First-principles data

When Lu1 O6 Sc1 Y2 (R3) (R3 order with 54% unlike pairs) is calculated with HSEsol (remark: doubtful: it includes the strain energy of another functional's geometry), the energy relative to the R3 ordering with 100% unlike pairs is 6.776 meV atom⁻¹.
We ran RPBE on Li2 Nb1 O6 Ta1 (R3) (R3 order with 77% unlike pairs) (remark: doubtful: it includes the strain energy of another functional's geometry) and found that its energy relative to the R3 ordering with 100% unlike pairs is 54.83 meV atom⁻¹.
We ran DFT-PBE on Al2 Ga1 O6 Y1 (R32) (R3 order with 25% unlike pairs) and found that its energy relative to the R3 ordering with 100% unlike pairs is 71.72 meV atom⁻¹.